bulk CdTe (F-43m) in which 3.12% of the tellurium sites are occupied by phosphorus (impurity density 4.5×10²⁰ cm⁻³), periodically repeated neutral impurity, at the pure host's r2SCAN+rVV10 lattice constants, SOC not included; TASK on r2SCAN geometries (remark: not checked against measurements); number of free holes contributed by each dopant atom: 1
bulk AlSb (F-43m) in which Ge substitutes for 6.25% of the Sb (N_Ge = 1.1×10²¹ cm⁻³), periodically repeated neutral impurity, at the pure host's r2SCAN+rVV10 lattice constants, SOC not included; r²SCAN (remark: not checked against measurements); number of free holes contributed by each dopant atom: 1
bulk ZnSe (F-43m) in which Li substitutes for 6.25% of the Zn (N_Li = 1.4×10²¹ cm⁻³), periodic charge-neutral doping, pristine r2SCAN lattice constants, SOC not included; LAK on r2SCAN geometries (remark: not checked against measurements); number of free holes contributed by each dopant atom: 1
Se-site-doped 2H-WSe2 (P63/mmc) with an atomic ratio Sb/(Se + Sb) of 1% (3.2×10²⁰ cm⁻³), bulk layered structure, periodically repeated neutral impurities, r2SCAN+rVV10 lattice of the pure host, spin-orbit coupling not included; r2SCAN on r2SCAN+rVV10 geometries (remark: not checked against measurements); number of free holes contributed by each dopant atom: 1
bulk AlSb (F-43m) in which Cd substitutes for 6.25% of the Al (N_Cd = 1.1×10²¹ cm⁻³), periodically repeated neutral impurity, at the pure host's r2SCAN+rVV10 lattice constants, SOC not included; HSE06 on r2SCAN geometries (remark: not checked against measurements); number of free holes contributed by each dopant atom: 1; calculated band gap E_g of the undoped host: 1.738 eV
bulk AlSb (F-43m) in which 1.56% of the aluminum sites are occupied by beryllium (impurity density 2.7×10²⁰ cm⁻³), periodically repeated neutral impurity, at the pure host's r2SCAN+rVV10 lattice constants, SOC not included; r²SCAN (remark: not checked against measurements); number of free holes contributed by each dopant atom: 1
diamond-structure Ge (Fd-3m) in which Mg replaces 1.56% of the atoms (N_Mg = 6.8×10²⁰ cm⁻³), neutral dopants in a periodic supercell, undoped r2SCAN lattice parameters, without SOC, CBM taken at L; TASK on r2SCAN geometries (remark: not checked against measurements); number of free holes contributed by each dopant atom: 2
bulk AlP (F-43m) in which Be substitutes for 6.25% of the Al (N_Be = 1.5×10²¹ cm⁻³), periodic charge-neutral doping, pristine r2SCAN lattice constants, SOC not included; TASK on r2SCAN geometries (remark: not checked against measurements); number of free holes contributed by each dopant atom: 1
bulk AlAs (F-43m) in which 3.12% of the aluminum sites are occupied by beryllium (impurity density 6.8×10²⁰ cm⁻³), periodic charge-neutral doping, pristine r2SCAN lattice constants, SOC not included; TASK on r2SCAN geometries (remark: not checked against measurements); number of free holes contributed by each dopant atom: 1
bulk InSb (F-43m) in which 6.25% of the indium sites are occupied by magnesium (impurity density 9.0×10²⁰ cm⁻³), periodically repeated neutral impurity, at the pure host's r2SCAN+rVV10 lattice constants, SOC not included; TASK on r2SCAN geometries (remark: not checked against measurements); number of free holes contributed by each dopant atom: 1
InSb (F-43m) with Ge on 3.12% of the Sb sites (4.5×10²⁰ cm⁻³), periodic array of neutral dopants, at the undoped r2SCAN+rVV10 lattice, no spin-orbit coupling; LAK on r2SCAN geometries (remark: not checked against measurements); number of free holes contributed by each dopant atom: 1
Be-doped Si3Ge (P-4m2, 6.25% of Ge sites substituted, 7.5×10²⁰ cm⁻³), ordered alloy, periodic dopants in charge state q = 0, undoped lattice parameters from r2SCAN, w/o SOC; HSE06 on r2SCAN geometries (remark: not checked against measurements); number of free holes contributed by each dopant atom: 2; calculated band gap E_g of the undoped host: 0.908 eV